Computed values

When MnAlSi (manganese aluminum silicide) (P4/nmm) is calculated with r2SCAN (remark: doubtful), the VRH shear modulus G is 82.21 GPa, the Hill Young's modulus EH is 204.9 GPa, the C11 is 212.5 GPa, the C12 is 107.8 GPa, the C13 is 68.13 GPa and the C33 is 299.9 GPa.
We ran Stillinger-Weber (force field) on Cd2Zn3S2Se3 (Imm2) and found that its VRH shear modulus G is 29.62 GPa, its Hill Young's modulus EH is 77.39 GPa, its ν (Hill average) is 0.306, its longitudinal sound velocity vl (polycrystalline) is 4.552 km s⁻¹, its polycrystalline shear wave velocity is 2.405 km s⁻¹ and its Debye temperature from elastic wave velocities is 279.8 K.
We ran PET-OMat-S (machine-learned potential) on CaV3O8 (C2/m) and found that its VRH shear modulus G is 35.30 GPa, its Hill Young's modulus EH is 88.60 GPa, its ν (Hill average) is 0.255, its longitudinal sound velocity vl (polycrystalline) is 5.836 km s⁻¹, its polycrystalline shear wave velocity is 3.346 km s⁻¹ and its Debye temperature from elastic wave velocities is 458.2 K.
We ran PET-MAD-S 1.6 (machine-learned potential) on Cu2In2Sb (C2/m) and found that its VRH shear modulus G is 8.89 GPa, its Hill Young's modulus EH is 25.50 GPa, its ν (Hill average) is 0.434, its longitudinal sound velocity vl (polycrystalline) is 3.148 km s⁻¹, its polycrystalline shear wave velocity is 1.076 km s⁻¹ and its Debye temperature from elastic wave velocities is 132.7 K.
When Ni3InBi intermetallic (P-6m2) is calculated with PET-OMat-S (machine-learned potential), the VRH shear modulus G is 37.29 GPa, the Hill Young's modulus EH is 100.6 GPa, the C11 is 166.8 GPa, the C12 is 120.1 GPa, the C13 is 54.32 GPa and the C33 is 212.6 GPa.
We ran MACE-MPA-0 (machine-learned potential) on LiGaPb2O6 (lithium gallium lead oxide) (P-31m) and found that its VRH shear modulus G is 54.45 GPa, its Hill Young's modulus EH is 143.3 GPa, its C11 is 228.9 GPa, its C12 is 114.2 GPa, its C13 is 69.29 GPa and its C33 is 211.8 GPa.
When W6Ni7 intermetallic (R-3m) is calculated with SevenNet-0 (machine-learned potential), the VRH shear modulus G is 79.66 GPa, the Hill Young's modulus EH is 218.8 GPa, the C11 is 408.3 GPa, the C12 is 226.9 GPa, the C13 is 215.3 GPa and the C33 is 470.6 GPa.
When CaMgC3 (calcium magnesium carbide) (Pmn21) is calculated with PET-MAD-S 1.6 (machine-learned potential), the VRH shear modulus G is 33.36 GPa, the Hill Young's modulus EH is 87.72 GPa, the highest phonon frequency at q = 0 for the cell used in the calculation is 1796 cm⁻¹, the ν (Hill average) is 0.315, the longitudinal sound velocity vl (polycrystalline) is 7.355 km s⁻¹ and the polycrystalline shear wave velocity is 3.825 km s⁻¹.
We ran PET-OMat-S (machine-learned potential) on Ta3TiC3Si (Cm) and found that its VRH shear modulus G is 104.7 GPa, its Hill Young's modulus EH is 260.9 GPa, its ν (Hill average) is 0.246, its longitudinal sound velocity vl (polycrystalline) is 5.542 km s⁻¹, its polycrystalline shear wave velocity is 3.217 km s⁻¹ and its Debye temperature from elastic wave velocities is 447.1 K.
When Ga4Se3STe2 (Cm) is calculated with PBEsol, the VRH shear modulus G is 17.12 GPa, the Hill Young's modulus EH is 41.69 GPa, the highest phonon frequency at q = 0 for the cell used in the calculation is 338.2 cm⁻¹, the energy of mixing ΔE_mix (reference states: Ga2Se2Te and Ga2S2Te, both in space group I41md) is 0.214 meV per atom, the ν (Hill average) is 0.218 and the longitudinal sound velocity vl (polycrystalline) is 3.120 km s⁻¹.
When Hg2Zn3S4Se (I-4m2) is calculated with PET-OMat-S (machine-learned potential), the VRH shear modulus G is 25.07 GPa, the Hill Young's modulus EH is 65.71 GPa, the C11 is 97.57 GPa, the C12 is 26.71 GPa, the C13 is 48.09 GPa and the C33 is 79.77 GPa.
We ran PBEsol on Rb4KF5 (I4/mmm) and found that its VRH shear modulus G is 14.94 GPa, its Hill Young's modulus EH is 38.34 GPa, its C11 is 48.24 GPa, its C12 is 26.48 GPa and its C13 is 13.72 GPa.
When CuHfP2 (copper hafnium phosphide) (P4/nmm) is calculated with SevenNet-l3i5 (machine-learned potential), the VRH shear modulus G is 33.74 GPa, the Hill Young's modulus EH is 94.64 GPa, the C11 is 229.4 GPa, the C12 is 129.4 GPa, the C13 is 127.0 GPa and the C33 is 229.3 GPa.
When Al5GaSe6 (aluminum gallium selenide) (Cm) is calculated with PET-OMAD-S+D3(BJ) (machine-learned potential), the VRH shear modulus G is 22.72 GPa, the Hill Young's modulus EH is 56.96 GPa, the highest phonon frequency at q = 0 for the cell used in the calculation is 453.6 cm⁻¹ and the ν (Hill average) is 0.254.
We ran MACE-MPA-0 (machine-learned potential) on V4Ni2Pd intermetallic (Cmmm) and found that its VRH shear modulus G is 78.43 GPa, its Hill Young's modulus EH is 204.0 GPa, its highest phonon frequency at q = 0 for the cell used in the calculation is 352.6 cm⁻¹, its energy of mixing ΔE_mix (reference states: V4Ni3 and V4Pd3, both in space group P6/mmm) is 7.964 meV per atom, its ν (Hill average) is 0.300 and its longitudinal sound velocity vl (polycrystalline) is 5.926 km s⁻¹.
When Cu2SiO3 (Cmc21) is calculated with SevenNet-0 (machine-learned potential), the VRH shear modulus G is 20.76 GPa, the Hill Young's modulus EH is 55.25 GPa, the ν (Hill average) is 0.331, the longitudinal sound velocity vl (polycrystalline) is 4.328 km s⁻¹, the polycrystalline shear wave velocity is 2.178 km s⁻¹ and the Debye temperature from elastic wave velocities is 310.5 K.
We ran Stillinger-Weber (force field) on HgZn2S3 (mercury zinc sulfide) (Pmm2) and found that its VRH shear modulus G is 23.42 GPa, its Hill Young's modulus EH is 63.93 GPa and its ν (Hill average) is 0.365.
When Zn2SnS4 (P-42m) is calculated with PET-MAD-S 1.6 (machine-learned potential), the VRH shear modulus G is 27.14 GPa, the Hill Young's modulus EH is 68.82 GPa, the C11 is 69.75 GPa, the C12 is 33.52 GPa, the C13 is 41.86 GPa and the C33 is 72.42 GPa.
When Cd4SSe2Te (Amm2) is calculated with PBEsol, the VRH shear modulus G is 15.13 GPa, the Hill Young's modulus EH is 41.27 GPa and the ν (Hill average) is 0.363.
We ran PET-OMAD-S (machine-learned potential) on LaScCu4 intermetallic (P6/mmm) (remark: doubtful: it relaxed to a cell whose proportions differ from the given one's by over 8%) and found that its VRH shear modulus G is 19.01 GPa, its Hill Young's modulus EH is 52.73 GPa, its C11 is 143.0 GPa, its C12 is 83.77 GPa, its C13 is 49.22 GPa and its C33 is 88.23 GPa.
We ran MACE-MPA-0+D3(BJ) (machine-learned potential) on BiGaO3 (Pmc21) and found that its VRH shear modulus G is 48.55 GPa, its Hill Young's modulus EH is 123.9 GPa, its ν (Hill average) is 0.276, its longitudinal sound velocity vl (polycrystalline) is 4.363 km s⁻¹, its polycrystalline shear wave velocity is 2.426 km s⁻¹ and its Debye temperature from elastic wave velocities is 340.8 K.
We ran PET-MAD-S 1.6 (machine-learned potential) on In3Se4 (Fd-3m) and found that its VRH shear modulus G is 15.26 GPa, its Hill Young's modulus EH is 41.77 GPa, its C11 is 66.47 GPa, its C12 is 46.46 GPa, its C44 is 20.24 GPa and its highest phonon frequency at q = 0 for the cell used in the calculation is 181.3 cm⁻¹.
When AuAlSe2 (gold aluminum selenide) (C2/m) is calculated with PBEsol, the VRH shear modulus G is 20.55 GPa, the Hill Young's modulus EH is 55.97 GPa, the ν (Hill average) is 0.362, the longitudinal sound velocity vl (polycrystalline) is 3.675 km s⁻¹, the polycrystalline shear wave velocity is 1.710 km s⁻¹ and the Debye temperature from elastic wave velocities is 202.9 K.
We ran PET-OMat-S (machine-learned potential) on TaZn8 intermetallic (I4/mmm) and found that its VRH shear modulus G is 21.69 GPa, its Hill Young's modulus EH is 60.16 GPa, its C11 is 134.6 GPa, its C12 is 64.24 GPa, its C13 is 66.84 GPa and its C33 is 131.1 GPa.